DFT results

| crystal | symmetry | system | theory | remark | result |
|---|---|---|---|---|---|
| 2H-WS₂ | - | N substituting for S adjacent to N substituting for S, 2H polytype, at the measured lattice, charge 0, Cs symmetry, local vibrational mode: the 4th highest of 8, shared by the defect's N and N | r²SCAN | - | E_kin(atom)/E_kin(mode) for the other of the two N atoms in the defect 0.50; fraction of the mode's kinetic energy on one of the two N atoms of the defect 0.44; fraction of the mode's kinetic energy on a W atom 2.00 Å from the defect's N atom 0.02; polar angle θ of the displacement relative to c (other N of the two in the defect) 51 ° |
| TiN | Fm3̄m, No. 225 | A step (close-packed, with a square microfacet) on the Ti-ended (111) surface, step one layer high on vicinal (335) (terraces 9.5 Å), unreconstructed, termination second lowest in PBEsol energy at midway chemical potentials, lowest-coordinated atom Ti with 3 neighbours, 0.33 more N atoms per period than bulk and terraces | GGA-PBEsol | the same calculation in r2SCAN+rVV10 missed its lab check; the unreconstructed terrace may be unstable against steps | formation energy per step period at the center of the chemical potential range bounded by the pure elements -402 meV; formation energy per unit length of step edge (chemical potentials centered between the pure-element bounds) -135.0 meV/Å; formation energy per step period at the chemical potential of elemental titanium 246 meV; formation energy per step period at the chemical potential of elemental nitrogen -1050 meV |
| F-43m phase of ZnTe with Cl-for-Te substitution at 6.25% of the Te positions (doping level 1.1×10²¹ cm⁻³) | - | non-SOC calculation, ordered array of charge-neutral dopants, undoped r2SCAN+rVV10 cell parameters | TASK on r2SCAN geometries | the same calculation in HSE06 missed its lab check | theoretical carrier-induced bandgap shift at matched electron density (undoped host, uniform neutralising background) -0.040 eV |
| bare GaN (101̄0) substrate | - | C atom (in C5HF6O2; bonded to O and 2 C, and to N of the surface) of reacted hexafluoroacetylacetone (enol) (split into C5HF6O2 (on Ga and N) and H (on N)), adsorbed at an areal density of 1.01/nm² | PBEsol ΔSCF on r2SCAN+rVV10 geometries | not checked against measurements; other products may be lower | C 1s core-electron binding energy (CEBE) shift relative to C attached to O and 2 C in hexafluoroacetylacetone vapor, with heavy neighbors 1.23, 1.43 and 1.54 Å away -1.75 eV |